Computed values

According to r²SCAN+rVV10, NiAl (110) surface, bare before adsorption, with 8.7 × 10¹⁴ O atoms/cm² adsorbed (0.92 nm² cell) (remark: a rebuilt layer, which a real surface needn't reach; from a provisional projection; r2SCAN+rVV10's magnetism here may be an artefact) has a mean ICOHP in the starting surface of the nickel–aluminum back bonds that remain intact, surface Ni subsequently bonded to 1 added O of -1.56 eV and a mean ICOHP of remaining nickel–aluminum back bonds after the modification at surface Ni attached to 1 added O of -1.33 eV.
At the r²SCAN+rVV10 level, AlN(10-10), with one OH on each top Al and one H on each top N, after adsorbing 8.6 HF per nm² (0.93 nm² cell) (remark: a rebuilt layer, which a real surface needn't reach; from a provisional projection; the starting surface has a lower form) shows a mean ICOHP in the unmodified structure for the back bonds to Al that remain intact when surface N binds 1 added H and is lifted of -5.42 eV and a mean ICOHP after surface treatment for the intact nitrogen–aluminum back bonds of a lifted surface N attached to 1 added H of -4.44 eV.
At the r²SCAN+rVV10 level, initially bare Al(111), after adsorbing 14.5 Br per nm² (0.83 nm² cell) (remark: a rebuilt layer, which a real surface needn't reach; from a provisional projection) shows an average back-bond ICOHP to Al before surface modification (bonds that stay intact, surface Al that receives 1 added Br) of -1.92 eV and a mean ICOHP of remaining aluminum–aluminum back bonds after the modification at surface Al attached to 1 added Br of -2.03 eV.
At the r²SCAN+rVV10 level, initially bare RuAl(110), after adsorbing 4.0 N per nm² (1.00 nm² cell) (remark: from a provisional projection; r2SCAN+rVV10's magnetism here may be an artefact) shows a mean ICOHP in the starting surface of the ruthenium–aluminum back bonds that remain intact, surface Ru subsequently bonded to 1 added N of -1.94 eV and a mean ICOHP of remaining ruthenium–aluminum back bonds after the modification at surface Ru attached to 1 added N of -1.70 eV.
According to r²SCAN+rVV10, the initially clean α-Al2O3(0001) surface after adsorption of 5.1 HBr molecules per nm² (1.37 nm² cell) (remark: from a provisional projection) has a mean ICOHP in the starting surface of the oxygen–aluminum back bonds that remain intact, surface O subsequently bonded to 1 added H of -5.83 eV and a mean ICOHP of remaining oxygen–aluminum back bonds after the modification at surface O attached to 1 added H of -3.98 eV.